Computed values

At the r²SCAN+rVV10 level, a neutral Ta-on-Nb antisite in TaNbW6 (P4/mmm) (32-atom cell, from the pure elements) shows a defect formation energy of -0.11 eV.
According to HSE06, a neutral Sn vacancy (Vac_Sn) in V6AlSn (Pm-3) (32-atom cell, from the pure elements) (remark: doubtful: it includes the strain energy of another functional's geometry) has a defect formation energy of 3.90 eV.
According to HSE06, a neutral Ac vacancy (V_Ac) in Ac2SH4 (R-3m) (49-atom cell, from the pure elements) (remark: doubtful: it includes the strain energy of another functional's geometry) has a defect formation energy of 9.06 eV.
At the HSE06 level, a neutral Pt antisite on the Ir site (Pt_Ir) in IrPt7 (Fm-3m) (32-atom cell, Ir-rich) (remark: doubtful: it includes the strain energy of another functional's geometry) shows a defect formation energy of -0.64 eV.
At the PBEsol level, neutral H in an interstitial position (H_i) in Ba6RhSb2 (P31m) (27-atom cell, from the pure elements) shows a defect formation energy of -0.79 eV.
According to HSE06, a neutral Te antisite on the Hg site (Te_Hg) in HgZn4S2Te3 (R3m) (40-atom cell, from the pure elements) (remark: doubtful: it includes the strain energy of another functional's geometry) has a defect formation energy of 2.26 eV.
According to PBEsol, a neutral S vacancy (site 1 of 3) in Zn6S3SeTe2 (Cm) (24-atom cell, from the pure elements) (remark: doubtful: it relaxed to a cell whose proportions differ from the given one's by over 8%) has a defect formation energy of 3.54 eV.
At the PET-OMat-S (machine-learned potential) level, a neutral Mg vacancy (V_Mg) in CaMgCu (P31m) (27-atom cell, from the pure elements) shows a defect formation energy of 0.95 eV.
According to r²SCAN+rVV10, a neutral Cu antisite on the Ni site (Cu_Ni) (5-fold site) in Ca2Ni3CuGa4 (P-4m2) (30-atom cell, from the pure elements) has a defect formation energy of 0.31 eV.
At the MACE-MPA-0 (machine-learned potential) level, a neutral Al vacancy (site 1 of 3) in In4Al3Sb7 (Cm) (42-atom cell, from the pure elements) shows a defect formation energy of 1.31 eV.
According to revTPSS, neutral C in an interstitial position (C_i) in SrRu2BGe2 (P4/mmm) (24-atom cell, from the pure elements) (remark: doubtful: it includes the strain energy of another functional's geometry) has a defect formation energy of 1.77 eV.
At the r²SCAN+D3(BJ)-ATM level, a neutral Se vacancy (V_Se) (site 2 of 8) in ZrSn4S2Se8 (P1) (30-atom cell, from the pure elements) shows a defect formation energy of 1.27 eV.